DFT results

cubic Mn3Ga (space group Fm-3m); PBEsol+DMFT; largest screened d-shell local moment in the paramagnetic phase 2.288 μB; maximum equal-time d-shell moment 2.810 μB
TaW8 (space group I4/mmm); MACE-MPA-0 (machine-learned potential); Voigt–Reuss–Hill shear modulus 144.2 GPa; Hill Young's modulus E_H 381.6 GPa; elastic stiffness constant C11 580.5 GPa; elastic stiffness constant C12 248.8 GPa; elastic stiffness constant C13 249.7 GPa; elastic stiffness constant C33 581.8 GPa
HgSSe3Zn3 (space group Pm); DFT (PBEsol); frequency of the lowest Γ-point optical mode (negative values denote imaginary frequencies) 24.45 cm^-1; photon energy at which the absorption coefficient reaches 10 μm⁻¹ 2.303 eV; R(589 nm) 26.80 %; refractive index n (λ = 589 nm) 3.095; extinction coefficient k at 589 nm 0.379; refractive index n (λ = 193 nm) 2.150
Al3As7Ga3In (space group R3m), -2.25% biaxial strain in the (0001) plane; r2SCAN meta-GGA; hole conductivity effective mass (directional harmonic mean) 0.262 m₀; elastic strain energy 12.56 meV per atom; mean in-plane normal stress in the tension-positive convention -3.926 GPa
BaBiNaS3 (space group P2_1/m), on the lattice of BaAgBiS3; HSE06 hybrid DFT; calculated lowest direct bandgap 2.262 eV
MoS7TeW3 (space group P3m1); rVV10; E_f -0.8 eV per atom
Cd2Mg5S4Se3 (space group R3m); MS1; hole conductivity effective mass (directional harmonic mean) 0.513 m₀
Ag2AuSb4 (space group C2/m), +0.5% biaxial strain in the (001) plane; HSE06 hybrid DFT; calculated VBM–CBM gap 0.0 eV
Al4CuIr5 (space group P4/mmm); PET-OMat-S (machine-learned potential); E_f -0.7 eV per atom
BaRhTeO6 (space group P312); r2SCAN meta-GGA; mean atomic volume 15 Å³/atom
Ba2Br3I3Pb (space group P-62c); r2SCAN meta-GGA; average electron effective mass 0.47 m₀
Cd4Ni3 (space group R-3m); MACE-MPA-0 (machine-learned potential); mean atomic volume 19 Å³/atom
O3PbZn2 (space group Immm), at 2.5 GPa; HSE06 hybrid DFT; lattice parameter a 3.348 Å; b-axis lattice constant 4.236 Å; lattice parameter c 10.50 Å; density 8.607 g cm⁻³; average distance from each atom to its closest neighbor 2.115 Å; shortest center-to-vertex distance in the Zn coordination polyhedron 1.976 Å
Mn3TiV6Zr2 (space group Immm), +1% uniaxial strain along [001]; HSE06 hybrid DFT; density of states within about 0.4 eV of the Fermi energy 0.661 states/eV per atom; elastic strain energy 1.220 meV per atom; longitudinal stress in uniaxial tension (+) or compression (−) 2.755 GPa
VSn2S2Te2Se2 (space group C2/m); rev-vdW-DF2; mean bond length between the V site and its 6 nearest neighbours 2.584 Å
CoNi4PtW6 (space group Amm2), -4.5% biaxial strain in the (100) plane, other dimensions held; DFT (PBEsol); density of states within about 0.4 eV of the Fermi energy 0.735 states/eV per atom; elastic strain energy 136.4 meV per atom; mean in-plane normal stress in the tension-positive convention -40.81 GPa